Simulation summary

We ran ωB97X-D3(BJ) on gaseous GaMe2(SH) (name: dimethyl(sulfanyl)gallium) and found that its gallium–carbon distance (centre to ligand) is 1.963 Å, its d(Ga–S) is 2.209 Å, its C–Ga–C angle is 127 °, its smallest angle between Ga–C and Ga–S bonds at the same Ga atom is 115 ° and its maximum C–Ga–S valence angle is 117 °.

When an ordered monolayer of the thiol C12H10S (R-SH → RS* + ½ H2, R = biphenyl-4-yl) on clean W(110) is calculated with BEEF-vdW on rev-vdW-DF2 geometries (remark: this kind of calculation missed its lab check), the surface coverage that minimizes the energy per molecule (out of 3.54, 4.04 and 4.72) is 3.54 molecules/nm².

We ran PBE0-D3(BJ)//ωB97X-D3(BJ) on the post-reaction complex of the ligand exchange Rh(CH2CHCH2)3 + BH3 → RhH(CH2CHCH2)2 + BH2CH2CHCH2 in the gas phase (total electron spin 0) (remark: not checked against measurements) and found that its 298 K enthalpy referenced to the isolated reactants is -120.0 kJ mol⁻¹.

We ran DFT-r2SCAN on an Na atom dissolved interstitially in amorphous W4N (geometry-optimized from the largest cavities, site average) (remark: a learned potential made the glass) and found that its Bader effective charge of Na at the easiest hop's saddle, positive for electron loss is 0.74 e, its Bader atomic volume of Na at the saddle point of the lowest-barrier jump is 6.4 Å^3, its local moment on the Na atom at the top of the lowest migration barrier is 0.0 μ_B and its d_NN(Na) at the saddle point of the lowest-barrier hop is 2.14 Å.

When polar orthorhombic ZrO2 (space group 29) with cation-site Pb at 3.12% and compensating O vacancies on 1.56% of the O sublattice (cell relaxed to zero stress, single Zr31PbO63 SQS, all units switched together via the tetragonal structure) is calculated with HSE06 on r2SCAN+rVV10 geometries (remark: not checked against measurements), the ferroelectric switching energy barrier is 43.0 meV per formula unit.

When Fe on Mo's site in Mo (Im-3m) is calculated with DFT-r2SCAN, the defect relaxation volume (216-site supercell) is -2.9 Å^3, the minimum interatomic distance between the defect atom and Mo is 2.73 Å, the Bader net charge of the iron atom forming the defect is 0.02 e and the on-site magnetic moment of the Fe point defect, component along the net moment of the supercell is 2.90 μ_B.

We ran PBE0-D3(BJ)//ωB97X-D3(BJ) on gaseous CrCp2 (name: bis(cyclopentadienyl)chromium) (remark: the singlet is spin-contaminated, so the true gap is probably about twice this) and found that its singlet–triplet electronic energy gap (E_S − E_T) is 0.45 eV.

We ran DFT (LDA) on monoclinic P21/c HfO2 co-doped with Lu (6.25%) and Nb (6.25%) on the cation sublattice (fully relaxed, single Hf28Lu2Nb2O64 SQS) and found that its orientationally averaged static dielectric constant, clamped cell is 18.2, its smallest eigenvalue of the static ε_r tensor at zero strain change is 14.7, its ε_2^S (static, ε_1^S ≤ ε_2^S ≤ ε_3^S, principal values) is 19.0 and its greatest principal value of the static relative permittivity tensor at zero strain change is 21.0.

When an O atom (bonded to 1 In and 2 Zn at 1.93 to 2.12 Å) in amorphous InGaZnO4 (defect-free, quenched sample 3) is calculated with LAK on r2SCAN geometries (remark: such values missed their lab check; a learned potential made the glass), the nuclear quadrupole coupling constant C_Q of ¹⁷O is 4.05 MHz.

We ran HSE06//r2SCAN+rVV10 on initially clean InP(110) after adsorption of 5.4 F atoms per nm² (1.47 nm² surface cell) (remark: a rebuilt layer, which a real surface needn't reach; r2SCAN+rVV10 missed its lab check on level shifts) and found that its E_VBM − E_vac for the upper half of the slab is -6.13 eV and its lowest unoccupied eigenvalue of the upper half of the slab, aligned to the vacuum level is -4.27 eV.

When the oxidation of the Ge–Si bond in GeH2(SiH3)-SiH3 (a cluster model of SiGe) by aqueous H2O2 in the presence of H3O⁺ (extra explicit H2O: 3, etchant: 1 M and preassociated, oxidation: single-step) is calculated with PBE0-D3(BJ)/SMD//B3LYP-D4 (remark: this method missed its lab check; ωB97M-V's barriers for Ge and SiGe are far above those from measured etch rates), the activation free energy at 25 °C (largest rise from the reactants or any earlier minimum) is 121.3 kJ mol⁻¹ and the log10 of the reaction rate per bond in 1/s from the Eyring equation at 25 °C with the preassociated etchant complex at 1 M is -8.5.

We ran harmonic transition-state theory on r2SCAN+rVV10//rev-vdW-DF2 on the reaction RuO(chd)* → Ru(chd)* + O* on Ru(10-11) (chd: 1,3-cyclohexadiene) (remark: the same calculation in rev-vdW-DF2 missed its lab check on barriers) and found that its log10 of the forward rate coefficient in s⁻¹ at 200 °C is 7.9, its log10 of the forward rate coefficient in s⁻¹ at 300 °C is 8.9, its log10 of the forward rate coefficient in s⁻¹ at 400 °C is 9.6 and its lg(k_rev/s⁻¹) at 300 °C, site-normalised, unit coverages is 6.8.

We ran HSE06-D3(BJ)//r2SCAN+rVV10 on the reaction N-[C2H6ClSi]* + MoCl5 → N-MoCl4* + [C2H6ClSi]Cl at a full inhibitor layer of dichlorodimethylsilane (bound by SiMe2Cl2 + H* → SiC2H6Cl* + HCl; 2.6 per nm²) on a-Si3N4 with 4.3 NH2/nm² and 4.3 NH/nm² (1.16 nm² supercell) (remark: not checked against measurements; from a constrained structure, not a true saddle; its edge-sharing tetrahedra may be unusually reactive; its electronic state is in doubt; one patch of a glass that a learned potential made; the slab has a lower form) and found that its ΔE‡ (from the adsorbed state) is 3.46 eV.

We ran CCSD(T)//ωB97X-D3(BJ) on the gas-phase dissociative electron attachment e⁻ + SiHMe(OEt) → SiHMe + OEt⁻ (remark: not checked against measurements) and found that its thermochemical threshold E_th(0 K) is 2.12 eV.

When tetragonal Hf0.5Zr0.5O2 in P42/nmc with Al at 6.25% of the cation sites, compensating O vacancies at 1.56% and non-compensating O vacancies at 3.12% of the O sites (fully relaxed, single Hf15Zr15Al2O61 SQS) is calculated with DFT-PBEsol (remark: the same calculation in r2SCAN+rVV10 missed its lab check), the energy relative to the polar o-phase (Pca2_1) is 21.5 meV per formula unit.

We ran PBEsol on r2SCAN+rVV10 geometries on a free-standing ZrO2 slab (parent phase: polar orthorhombic Pca21, orientation: (111), cation layers: 8) (4 adsorbed H2O per face in a 46 Å² cell, negative face given 1 H⁺ taken from the positive face, polar direction c) (remark: not checked against measurements) and found that its E_surf (mean of both faces, relative to the crystal and free H2O at 0 K) is -0.40 J/m2, its energy with respect to the bulk monoclinic (P21/c) phase and isolated H2O at 0 K is -19.0 meV per cation, its bulk energy difference ΔE, parent phase minus monoclinic (P21/c) phase is 52.3 meV per cation and its E_ads(H2O) per cell vs. the bare slab (negative = favourable) is -10.150 eV.